Computed values

Task: estimate the r2SCAN with HSE06 band edges result for the N(O) defect in GaVO4 [Cmcm] (8g site at (0.23, 0.98, 0.25)) (remark: further charges may be stable).
Answer: unpaired electron number in the q = 0 state 1 and unpaired electron number in the q = -1 state 0.00

Task: estimate the r2SCAN+rVV10 with HSE06 band edges result for In vacancy in Mg2In2Se5 [P-3m1] (remark: further charges may be stable).
Answer: zero-phonon line for hole capture in charge state 0 0.97 eV and reorganization energy for hole capture by the q = 0 defect 0.61 eV

Task: estimate the DFT-r2SCAN result for In4Sn3O12(20-1) [P1] (terminated by 2 O, with 2 O and O beneath, from the bulk band edges).
Answer: E_vac − E_CBM 5.65 eV

Task: estimate the DFT-HSE06 result for Mn3GeS7 [P1].
Answer: computed bandgap in the monolayer limit 1.30 eV

Q: What does r2SCAN+U give for Fe4O5(001) [Cmcm] (Fe-terminated, with O and FeO beneath, from the bulk band edges)?
A: The ionization energy is 5.64 eV.

Q: What does DFT-r2SCAN give for Ca4Ag3Bi(01-18) [R-3m] (Ag-terminated, with Ca beneath)?
A: The isotropic surface stress f (tensile positive) is 0.6 N/m.

Task: estimate the r2SCAN with HSE06 band edges result for the As(Sn) defect in ZrNiSn half-Heusler (Δμ at the growth limit of lowest defect ΔHf) (remark: further charges may be stable).
Answer: defect formation energy of the +1 charge state for EF at the valence band edge -0.35 eV and defect formation energy of the 0 charge state for EF at the valence band edge 0.22 eV

Task: estimate the DFT-HSE06 result for Pm on Ca's site in dolomite CaMg(CO3)2 [R-3] (remark: 4f levels left out).
Answer: (+/0) charge transition level above the VBM 5.51 eV, (+/0) charge transition level below the CBM 1.71 eV, (0/−) charge transition level above the VBM 5.75 eV, (0/−) charge transition level below the CBM 1.46 eV, (−/2−) charge transition level above the VBM 6.80 eV and (−/2−) charge transition level below the CBM 0.41 eV